Crystal, System, Method, Remark, Result
"chlorinated monoclinic HfO₂(-111) (2.3 terminal Cl nm⁻², 6.9 bridging Cl nm⁻²)", "recoil ejection of O from the surface, O atom 3.14 Å below the topmost atom, with 4 O-Hf bonds to the surface, recoil along the outward surface normal, 1.31 nm² cell, 0 K", r2SCAN molecular dynamics, not checked against measurements; it probably has to squeeze past another atom, critical recoil energy 13.4 eV; Eth(recoil)/E_removal(frozen atoms) 1.41
Cl-capped Si(111) (one Cl per first-layer Si) functionalized with 7.8 F per nm² by displacement of Cl, "recoil ejection of F from the surface, outermost F atom with 1 F-Si bond to the surface, recoil along the outward surface normal, 1.15 nm² cell, 0 K", r2SCAN molecular dynamics, this method missed its lab check on differences between elements' cohesive energies, critical recoil energy 6.68 eV; Eth(recoil)/E_removal(frozen atoms) 1.17
clean Ru(10-10) + 6.5 O/nm², "recoil ejection of O from the surface, outward normal impulse on an outermost oxygen atom bound to the surface via 3 ruthenium neighbors, 0.92 nm² simulation cell at 0 K", r2SCAN molecular dynamics, this method missed its lab check on differences between elements' cohesive energies, critical recoil energy 5.94 eV; Eth(recoil)/E_removal(frozen atoms) 1.08
"initially bare amorphous InGaZnO4, then modified (O replaced by 2 F: 7.7 per nm²)", "recoil ejection of InF from the surface, kick along the outward normal to the group InF as a whole with ligands that it shared with its neighbours, which has 2 In-O, 3 In-F and 1 F-Zn bonds to the surface and whose In lies 1.78 Å below the highest atom, 1.16 nm² cell at 0 K", r2SCAN molecular dynamics, "not checked against measurements; may be off, as the trajectory didn't conserve energy well; it passes close to another atom; a learned potential made the glass; the threshold for a recoil of one of its atoms alone could be quite different", threshold energy for recoil ejection of In in the form of InF₃ 9.26 eV
reconstructed clean β-Ga₂O₃(010), "recoil ejection of Ga from the surface, Ga atom 0.29 Å below the topmost atom, with 4 Ga-O bonds to the surface, recoil along the outward surface normal, 1.37 nm² cell, 0 K", r2SCAN molecular dynamics, "not checked against measurements; it probably comes clear as an ion, and the cost of making it neutral is counted", critical recoil energy 13.9 eV; Eth(recoil)/E_removal(frozen atoms) 1.24
"fluorine-modified germanium (100) (starting surface: clean, p(2×2) asymmetric dimers, amount added: 1.6 atoms/nm²)", "recoil ejection of GeF from the surface, whole GeF group kicked along the outward surface normal, 3 Ge–Ge bonds to the surface, group's Ge atom 1.68 Å below the topmost atom, 1.28 nm² cell, 0 K", r2SCAN molecular dynamics, this method missed its lab check on differences between elements' cohesive energies; the threshold for a recoil of one of its atoms alone could be quite different, critical recoil energy 5.56 eV; Eth(recoil)/E_removal(frozen atoms) 1.22
"Cl-doped ML MoS₂, 1.4 nm⁻² of Cl on S sites", "recoil ejection of MoCl from the surface, outward normal recoil on the MoCl moiety as a whole, bridging ligands shared with neighbours included, surface coordination 5 Mo-S/2 Cl-Mo, Mo 1.77 Å down from the highest atom, 1.40 nm² surface cell, 0 K", r2SCAN molecular dynamics, not checked against measurements; it probably has to squeeze past another atom; the threshold for a recoil of one of its atoms alone could be quite different, critical recoil energy 14.9 eV; Eth(recoil)/E_removal(frozen atoms) 1.39
"initially bare cubic TaN(100), then modified (N replaced by 3 Cl: 2.6 per nm²)", "recoil ejection of Cl from the surface, outermost Cl atom with 1 Cl-Ta bond to the surface, recoil along the outward surface normal, 0.77 nm² cell, 0 K", r2SCAN molecular dynamics, not checked against measurements; r2SCAN probably overstates the slab's magnetism, critical recoil energy 4.35 eV; Eth(recoil)/E_removal(frozen atoms) 0.99